Calculated properties

1. Ti4MoRe5 (space group P4/mmm): r²SCAN ΔEf -0.40 eV/atom
2. K3SbSe4 (space group R3c): AMSET without the carriers' screening of phonons (r²SCAN's bands fitted to HSE06's, with spin-orbit coupling) ratio of POP to total scattering rate for electrons in the pristine crystal at T = 600 K 87 %, best-to-worst-axis S²σ ratio at 600 K from AMSET, at the electron concentration that maximizes the best-axis S²σ 1.0, maximum n-type power factor along the best axis at 600 K (AMSET) 1.2 μW/(cm K²), AMSET n-type conductivity at 600 K for n = 10¹⁹ cm⁻³ 6 S/cm, μn from AMSET at 600 K and 10¹⁹ electrons/cm³ 4 cm²/Vs